DFT results

* V(110) on a Ti-terminated Ti₂SC(0001) substrate: r2SCAN+rVV10 work of separation 4.33 J/m², work of adhesion (at most twice the metal's surface energy) 4.33 J/m², contact angle 61 degrees, spacing 2.41 Å
* Pnnm In4Se3(010) on P-4m2 AlGaAs2(001) [zincblende (100)]: r2SCAN+rVV10 work of separation 0.37 J/m², shortest distance across 2.69 Å, interface dipole -0.37 eV
* P63/mmc C(0001) on P-4m2 InGaSb2(100) [zincblende (110)]: r2SCAN+rVV10 (remark: this method failed a lab check: work of separation) work of separation 0.23 J/m²
* trigonal Ni₂In₃(01-11) on cubic CoGa(110): r2SCAN+rVV10 work of separation 2.32 J/m², shortest distance across 2.33 Å, contact potential -0.68 eV
* cubic FeNi₃(111) on orthorhombic TiGe₂(001): r2SCAN+rVV10 work of separation 3.93 J/m², shortest distance across 2.30 Å, contact potential 1.23 eV
* P63/mmc NbSe2(0001) on P63/mmc WS2(0001): r2SCAN+rVV10 (remark: this method failed a lab check: work of separation) work of separation 0.32 J/m²
* Cd(0001) on a Mo₂C(111) substrate: r2SCAN+rVV10 work of separation 2.29 J/m², work of adhesion (at most twice the metal's surface energy) 0.92 J/m², contact angle 0 degrees, spacing 1.54 Å
* Au(001) on Si-ended La2SiO5(010) (X1 oxyorthosilicate structure): r2SCAN+rVV10 (remark: this method failed a lab check: a work of adhesion's change between two substrates) work of separation 0.71 J/m², work of adhesion (at most twice the metal's surface energy) 0.71 J/m², contact angle 119 degrees